## a-InGaZnO₄, O vacancy (charge +1; the missing O was bonded to 1 In, 1 Ga and 2 Zn; nearest metals Ga at 1.9 Å, Zn at 2.3 Å, In at 2.4 Å, Zn at 2.4 Å and In at 3.6 Å)
LAK on r2SCAN geometries results
remark: not checked against measurements; a learned potential made the glass; it may ionize in a larger cell; this form is never the stable one in HSE06
standard deviation σ of the entire In, Ga and H hyperfine pattern in ESR: 102.1 mT
second-moment width √M2 of the full In, Ga and H ESR hyperfine envelope omitting the nucleus with the largest share of M2: 16.6 mT
spin-density participation ratio normalised to a cell of about 170 atoms: 0.032

## amorphous multicomponent oxide with In, Ga and Zn cations in a mole ratio of 3:1:2, interstitial H (charge 0; as H on metal; nearest metals Zn at 1.8 Å, In at 2.3 Å, In at 2.8 Å, Zn at 3.0 Å and Ga at 3.1 Å)
LAK on r2SCAN geometries results
remark: not checked against measurements; a learned potential made the glass; the structure isn't a minimum in HSE06; this form is never the stable one in HSE06
standard deviation σ of the entire In, Ga and H hyperfine pattern in ESR: 24.2 mT
second-moment width √M2 of the full In, Ga and H ESR hyperfine envelope omitting the nucleus with the largest share of M2: 16.0 mT
spin-density participation ratio normalised to a cell of about 170 atoms: 0.029

## amorphous multicomponent oxide with In, Ga and Zn cations in a mole ratio of 1:3:2, interstitial H (charge 0; as H on metal; nearest metals Zn at 1.9 Å, Zn at 2.5 Å, Ga at 2.5 Å, Zn at 2.7 Å and Ga at 3.0 Å)
r²SCAN results
remark: not checked against measurements; a learned potential made the glass; the structure isn't a minimum in HSE06; this form is never the stable one in HSE06
standard deviation σ of the entire In, Ga and H hyperfine pattern in ESR: 19.6 mT
second-moment width √M2 of the full In, Ga and H ESR hyperfine envelope omitting the nucleus with the largest share of M2: 2.4 mT
spin-density participation ratio normalised to a cell of about 170 atoms: 0.029

## amorphous In-Ga-Zn oxide (In:Ga:Zn = 3:2:1), O vacancy (charge +1)
HSE06 on r2SCAN geometries results
remark: not checked against measurements; a learned potential made the glass; such forms are almost never the stable ones; most sites may ionize in a larger cell
standard deviation of the full EPR spectrum due to In, Ga and H hyperfine coupling, averaged over 17 sites: 204.2 mT
standard deviation σ of the entire electron paramagnetic resonance spectrum due to indium, gallium and hydrogen hyperfine splittings, smallest of 17 sites: 38.4 mT
σ of the entire EPR pattern (In, Ga and H hfs), max of 17 sites: 483.5 mT
1σ spread over 17 sites in the rms width of the full EPR spectrum due to In, Ga and H hyperfine splittings: 141.1 mT

## amorphous In-Ga-Zn oxide (In:Ga:Zn = 1:4:1), O vacancy (charge +1; the missing O was bonded to 1 In and 2 Ga; nearest metals Ga at 1.5 Å, Ga at 1.8 Å, In at 2.2 Å, Ga at 3.4 Å and In at 3.4 Å)
LAK on r2SCAN geometries results
remark: not checked against measurements; a learned potential made the glass; this form is never the stable one in HSE06
standard deviation σ of the entire In, Ga and H hyperfine pattern in ESR: 48.0 mT
second-moment width √M2 of the full In, Ga and H ESR hyperfine envelope omitting the nucleus with the largest share of M2: 31.5 mT
spin-density participation ratio normalised to a cell of about 170 atoms: 0.048

## amorphous Ga-Zn-O with Ga:Zn = 1:2, O vacancy (charge +1; the missing O was bonded to 1 Ga and 2 Zn; nearest metals Zn at 1.7 Å, Ga at 1.9 Å, Zn at 2.5 Å, Zn at 3.4 Å and Zn at 3.4 Å)
HSE06 on r2SCAN geometries results
remark: not checked against measurements; a learned potential made the glass; this form is never the stable one in HSE06
standard deviation σ of the entire In, Ga and H hyperfine pattern in ESR: 22.4 mT
second-moment width √M2 of the full In, Ga and H ESR hyperfine envelope omitting the nucleus with the largest share of M2: 0.2 mT
spin-density participation ratio normalised to a cell of about 160 atoms: 0.046

## amorphous multicomponent oxide with In, Ga and Zn cations in a mole ratio of 2:1:2, O vacancy holding one H (charge 0; as H on metal; the missing O was bonded to 3 In and 1 Ga; nearest metals Ga at 1.8 Å, In at 2.4 Å, In at 2.5 Å, In at 2.6 Å and Ga at 3.4 Å)
r²SCAN results
remark: not checked against measurements; a learned potential made the glass; it may ionize in a larger cell; this form is never the stable one in HSE06
standard deviation σ of the entire In, Ga and H hyperfine pattern in ESR: 144.6 mT
second-moment width √M2 of the full In, Ga and H ESR hyperfine envelope omitting the nucleus with the largest share of M2: 24.4 mT
spin-density participation ratio normalised to a cell of about 160 atoms: 0.025

## amorphous In-Zn oxide (In:Zn = 1:5), interstitial H (charge 0; as H on metal; nearest metals Zn at 1.6 Å, Zn at 1.8 Å, In at 2.7 Å, Zn at 2.9 Å and Zn at 2.9 Å)
HSE06 on r2SCAN geometries results
remark: not checked against measurements; a learned potential made the glass; the structure isn't a minimum in HSE06; this form is never the stable one in HSE06
standard deviation σ of the entire In, Ga and H hyperfine pattern in ESR: 15.7 mT
second-moment width √M2 of the full In, Ga and H ESR hyperfine envelope omitting the nucleus with the largest share of M2: 7.2 mT
spin-density participation ratio normalised to a cell of about 150 atoms: 0.052